Calculated properties

compound & symmetry & system & theory & remark & result \\
\hline
β-Si$_3$N$_4$(0001) surface with OH and NH densities of 6.0 and 6.0 nm⁻², respectively & - & reaction O-H* + Hf(NMe2)4 → O-Hf(NMe2)3* + HNMe2 (Hf(NMe2)4 = tetrakis(dimethylamido)hafnium), slab cell with a surface area of 1.50 nm² & rev-vdW-DF2//r²SCAN+rVV10 & r2SCAN+rVV10 missed its lab check on barriers; a lower path may exist; the slab has a lower form & barrier height measured from the adsorbed state -0.01 eV; saddle-point energy relative to the isolated reactants -0.87 eV \\
MoOBr4 adsorbed on Si-terminated tetragonal MoSi2(112) & - & - & detailed balance with unit sticking on rev-vdW-DF2 & this method missed its lab check on binding energies; the surface itself rearranges; some starts fell apart, so it may be short-lived & log10 k$_{des}$ (s⁻¹) at 200 °C -18.3; log10 k$_{des}$ (s⁻¹) at 300 °C -12.1; log10 k$_{des}$ (s⁻¹) at 400 °C -7.7 \\
wurtzite GaN & #186 & H–Si defect pair ($\mathrm{H_{i}}$–$\mathrm{Si_{Ga}}$), charge 0, Cs symmetry, local vibrational mode: the 7th highest of 11, in a phonon gap & r2SCAN meta-GGA & its lab check passed, but had no case like this & change in harmonic wavenumber when the defect's silicon-28 atom is replaced by silicon-30 -1.3 cm-1 \\
W & #229 & In substitutional ($\mathrm{In_{W}}$) & GGA-PBEsol & this method missed its lab check & V$_{rel}$ 3.3 Å³; slope of the defect formation energy versus biaxial strain in the (110) plane (tensile positive) -78 meV/%; strain derivative of the defect formation energy under uniaxial tension along [100] -30 meV/% \\
amorphous Al2O3 with 7.2 OH per nm² & - & MoF6 adsorbed on a full inhibitor layer of (dimethylamino)trimethylsilane (bound by SiMe3(NMe2) + H* → SiC3H9* + C2H7N; 2.7 per nm²), 1.11 nm² cell & rev-vdW-DF2//r²SCAN+rVV10 & not checked against measurements; one patch of a glass that a learned potential made; the slab has a lower form & ΔE$_{ads}$ for the molecularly adsorbed state (negative = stable) -0.35 eV \\
inward diffusion of N at the stepped Ir(211) surface & - & 1.4 N atoms/nm², from its most stable site on the surface to that up to 2.15 Å deep & RPBE on rescaled rev-vdW-DF2 geometries & - & overall activation barrier E$_a$ (not ZPE-corrected) 2.47 eV \\
formation of SiH$_2$F(OH) and SiH$_4$ from SiH$_2$F(SiH$_3$) and H$_2$O in aqueous solution & - & purely implicit solvation in pure water, undissociated molecules at 1 M & r²SCAN-D4/SMD//B3LYP-D4 & checked against only a few measurements & G(products) − G(reactants) at 25 °C -114.8 kJ/mol \\
S⁻ + S$_2$⁺ ion-pair channel of gas-phase S$_3$ under electron impact & - & parent molecule: trisulfur & r²SCAN-D4//ωB97X-D3(BJ) & not checked against measurements & 0 K thermochemical threshold energy 10.12 eV \\
bare Ru(0001) & - & reaction Ru(EtCp)2 → C14H17Ru* + H* (by C-H scission; Ru(EtCp)2 = bis(ethylcyclopentadienyl)ruthenium) at a full inhibitor layer of butylphosphonic acid (bound by BuPO3H2 → PC4H10O3* + ½ H2; 5.7 per nm²), less one molecule per cell,, 1.57 nm² cell & rev-vdW-DF2//r²SCAN+rVV10 & not checked against measurements; the reference layer relaxed to a lower form & saddle-point energy relative to the isolated reactants 1.68 eV; barrier height measured from the adsorbed state 2.35 eV; change in transition-state energy due to the inhibitor (inhibited − uninhibited, most favorable site on each) 3.51 eV; reaction energy from the separated reactants to the adsorbed products 1.61 eV \\
N(CH$_3$)$_4$⁺-assisted Si–O cleavage by aqueous OH⁻ in the SiF$_3$-OSi(OH)$_3$ model of SiO$_2$ & - & 3 additional explicit water molecules, 1 M preassociated etchant, associative pathway & r²SCAN-D4/SMD//B3LYP-D4 & this method missed its lab check; the change with temperature is unreliable & log10 of the Eyring rate constant per bond (s⁻¹) at 80 °C and 1 M preassociated etchant 3.9 \\
dissociative (e,2e) ionization of gas-phase Ir(N$_2$) to N$_2$⁺ and neutral Ir & - & - & ωB97M-V//ωB97X-D3(BJ) & not checked against measurements & 0 K thermochemical threshold energy 16.77 eV \\
monoclinic ZrO$_2$ & - & B at the Zr position ($\mathrm{B_{Zr}}$), q = -1, off-site relaxation to a geometry resembling B_i + neighboring vacancy & r2SCAN meta-GGA & - & distance r(B–O) to the 6th–7th closest O (counting the neighbours of B and those of its starting position) 3.33 Å; B–O stretching force constant for the 6th to 7th nearest O among the neighbors of B and of its initial site -0.6 eV/Å² \\
amorphous In-Ga-Zn-O (In:Ga:Zn = 3:1:2) & - & O atom (bonded to 3 In and 1 Zn; 3.40 Å from the defect) at interstitial H (charge +1; as a hydroxyl; nearest metals In at 2.6 Å, In at 2.7 Å, In at 2.8 Å, Ga at 2.8 Å and In at 2.9 Å) & r2SCAN meta-GGA & such values missed their lab check; a learned potential made the glass & C_Q (e²qQ/h) of ¹⁷O 1.90 MHz; EFG asymmetry parameter η 0.86 \\
cubic BAs & - & interstitial N ($\mathrm{N_{i}}$), net charge -1 e & GGA-PBEsol & from a small supercell, whose images affect the defect strongly; rough, as an atom is too loosely held to be harmonic; rough, as it relaxed to another structure than r2SCAN's; that move may be an artifact of one k-point; rough, as its distortion may be an artifact of one k-point & bond-stretching force constant k between N and its nearest B neighbor 31.4 eV/Å²; bond-stretching force constant k between N and its nearest As neighbor 25.6 eV/Å²; k$_{stretch}$(N–As) for the 2nd closest As atom to N 2.9 eV/Å²; k$_{stretch}$(N–B) for the 2nd closest B atom to N 1.9 eV/Å² \\
Mo & #229 & Y on Mo's site at the 1/2⟨111⟩ edge dislocation, Burgers vector b = 1/2⟨111⟩, ξ = ⟨112⟩, glide on (110), linear defect density of 1 per 7.7 Å & GGA-PBEsol & - & bulk value of the shortest Y bond length 2.78 Å; Löwdin atomic charge on Y (bulk) -0.48 e \\
EtNH2 adsorbed on bare Co(0001) & - & molecular adsorbate, areal density 1.19 nm⁻² & r²SCAN+rVV10 & this method missed its lab check & adsorption energy E$_{ads}$ (negative = exothermic) -1.22 eV \\
the gas-phase ion-pair formation e⁻ + SiF2Cl2 → SiFCl2⁺ + F⁻ + e⁻ & - & - & B2GP-PLYP-D3(BJ)//ωB97X-D3(BJ) & not checked against measurements & 0 K thermochemical threshold energy 11.47 eV \\
gas-phase dissociation MoCp(NH2)2⁺ → Mo(NH2)2⁺ + Cp & - & - & ωB97M-V//ωB97X-D3(BJ) & not checked against measurements; a ground state's spin is unsure & energy of dissociation at 0 K 4.30 eV \\
zinc-blende AlP & #216 & Ge at the P position ($\mathrm{Ge_{P}}$) & DD-RSH-CAM & this method missed its lab check & max. stable charge state q 1 e; lower limit of the stable charge states -1 e \\
amorphous indium-gallium oxide (3:1 In:Ga) & - & O atom (bonded to 2 In and 2 Ga; 3.65 Å from the defect) at an O vacancy (charge 0; the missing O was bonded to 2 In and 1 Ga; nearest metals Ga at 1.6 Å, In at 2.0 Å, In at 2.2 Å, Ga at 3.0 Å and In at 3.5 Å) & r2SCAN meta-GGA & not checked against measurements; a learned potential made the glass; with the core hole its sign may differ & O 1s XPS binding energy shift (initial-state approximation) referenced to the mean of all O sites in the defect-free film 0.20 eV; O 1s binding energy shift in the initial-state approximation, relative to the same atom without the defect -0.09 eV \\
low-k organosilicate glass (SiCOH) with a 2:3 CH3:Si ratio (Si$_{27}$C$_{18}$O$_{45}$H$_{54}$ supercell) & - & reaction Si-O + HF → Si-F + H-O of one molecule with one Si-O bond, scissile bond of 1.63 Å chosen to give a low-energy transition structure, attacked Si center bearing 3 O and 1 C, departing O 2-fold coordinated by Si with a bond angle of 134° & rev-vdW-DF2 on r²SCAN+rVV10 geometries & barely checked against measurements; the glass is a bond-switching model; probably about 0.2 eV too low, to judge by coupled cluster on molecules; the highest of 2 saddles & TS energy (relative to the isolated molecule and bare glass) 0.57 eV; activation barrier ΔE‡ referenced to the molecule's most stable precursor state at the bond 0.92 eV \\
amorphous HfO$_2$ with 6.7 OH per 100 Å² of surface & - & reaction [C4H9O3P]H* + HfI4 → [C4H9O3P]HfI3* + HI at a full inhibitor layer of butylphosphonic acid (bound by BuPO3H2 + OH* → PC4H10O3* + H2O; 3.3 per nm²), less one molecule per cell,, slab cell with a surface area of 1.19 nm² & r²SCAN+rVV10 & one patch of a glass that a learned potential made & r‡(H–I) for the reacting atoms 1.78 Å; r‡(Hf–O) for the reacting atoms 2.20 Å; r‡(O–H) for the reacting atoms 1.44 Å; r‡(Hf–I) for the reacting atoms 3.11 Å \\
V_O in amorphous In-Ga-Zn-O (In:Ga:Zn = 2:1:2 at. ratio) & - & sample #7 (161 atoms), Fermi level at the CBM, relative to ½O$_2$ & HISS & a learned potential made the glass; not checked against measurements; corrected for the glass's own relaxation & min. E$_f$ over sites (charge state +2) 3.14 eV \\
7 atomic planes of hcp Ti(0001) sandwiched between two fcc Rh(111) electrodes & - & bottom-to-top order, 16:13:16 commensurate interface supercell (surface cells per layer), max. strain 1%, layer-to-layer twist of close-packed rows 14°, then 14°, top electrode twinned with respect to the bottom one & RPBE & the same calculation in r2SCAN missed its lab check; an idealized interface & work of adhesion W$_{ad}$ at the Ti/upper Rh interface 4.70 J/m2 \\
TiN(111), with a full layer of O in the places of the next N, and H on one O in three & - & reaction O-H* + HfCp2Cl2 → O-Hf(C5H5)2Cl* + HCl (HfCp2Cl2 = dichlorobis(cyclopentadienyl)hafnium), 0.93 nm² cell, gas at 10 Pa & transition-state theory on r²SCAN+rVV10 & this method missed its lab check on sticking probabilities; a lower path may exist & Arrhenius activation energy E$_a$ with the adsorbed state as initial state, T = 250 °C 1.41 eV; log10 of the attempt frequency for reaction from the adsorbed state in s⁻¹ at 250 °C 11.3; log k (base 10, k in s⁻¹) for the surface reaction from the adsorbed state at 250 °C -2.2; log10 of the backward rate constant (s⁻¹) at 250 °C 8.7; log10 of the reactive sticking coefficient at 250 °C -10.9 \\
NiSi & #62 & Mn at the Si position ($\mathrm{Mn_{Si}}$) & r²SCAN + defect scattering theory & not checked against measurements & Tr(Δρ$_0$)/(3c) (c → 0) 8.25 μΩ cm per at.%; specific residual resistivity along the a axis (dilute limit) 6.15 μΩ cm per at.%; dρ_0,b/dc (c → 0) 9.74 μΩ cm per at.%; out-of-plane (c-axis) residual resistivity per at.%, dilute limit 8.87 μΩ cm per at.% \\
S in place of one Nb atom 1.2 Å below the Si-terminated NbSi2(10-12) surface & - & S relaxes off the site & BEEF-vdW on rescaled rev-vdW-DF2 geometries & the same calculation in rev-vdW-DF2 missed its lab check on pure metals; metastable, as the impurity lies lower away from the site & S-for-Nb substitutional energy with μ(S) = E(H$_2$S, gas) − E(H$_2$, gas) and μ(Nb) = E(solid Nb) per atom 1.60 eV; segregation energy relative to the equivalent site 4.1 Å below the surface (negative if this site is favored) -2.65 eV \\
Hf$_2$Si$_2$O$_5$N$_2$ (amorphous) & - & reaction Si-N + NH3 → Si-NH2 + H-N of one molecule with one Si-N bond, single representative site, d(Si–N) = 1.72 Å, attacked Si coordination: 2 O + 2 N, leaving N coordination: 3 Si, ∠Si–N–Si = 109° and 128° to the breaking bond & PBE0-D3(BJ) on r²SCAN+rVV10 geometries & barely checked against measurements; a learned potential made the glass; other bonds change too; probably about 0.2 eV too low, to judge by coupled cluster on molecules; the search is unsure in glasses with a metal; the attacked bond doesn't fully break & TS energy (relative to the isolated molecule and bare glass) 2.08 eV; activation barrier ΔE‡ referenced to the molecule's most stable precursor state at the bond 1.87 eV \\
the gas-phase reaction TiH(OEt)3 → Ti(OEt)2 + EtOH & - & - & transition-state theory on ωB97M-V//PBE0-D3(BJ) & not checked against measurements; the saddle lies below the separated products; unsure, as CCSD(T) disagrees; the program warned about an electronic state; the products need a change of spin & log10 of the first-order rate coefficient at the high-pressure limit, in s⁻¹, at 200 °C -12.1; log10 of the first-order rate coefficient at the high-pressure limit, in s⁻¹, at 300 °C -7.6; log10 of the first-order rate coefficient at the high-pressure limit, in s⁻¹, at 400 °C -4.4 \\
α-cristobalite SiO$_2$(101) slab bearing 4.9 single silanols (≡Si-OH) per square nanometer of surface & - & band of the umbrella of CH3 bonded to C (2 modes per cell) at the reacting site after the step O-H* + Hf(MeCp)2Me(OMe) → O-Hf(MeCp)2(OMe)* + CH4, A$_{cell}$ = 1.6 nm² & rev-vdW-DF2 & such values missed their lab check in r2SCAN+rVV10; the product may have lower forms & harmonic vibrational frequency (intensity-weighted average) 1369 cm-1 \\
interstitial O$_2$ in amorphous Ga-Zn-O (Ga:Zn = 1:5) & - & at a site beside a void where it rests at charge 0 as a triplet O2 molecule, with O bonded to Zn at 2.29 Å, and O bonded to Zn at 2.44 Å, Fermi level at the conduction band minimum, against O2 gas & HSE06 hybrid DFT & a learned potential made the glass; not checked against measurements, and a related check on crystals missed; without dispersion; one site in one model; includes a lasting rearrangement of the glass & ΔE$_f$ (charge -2) -0.22 eV \\
the gas-phase dissociation GeCl2(CO) → GeCl2 + CO & - & - & PBE0-D3(BJ)//ωB97X-D3(BJ) & not checked against measurements & BDE at 0 K 0.16 eV \\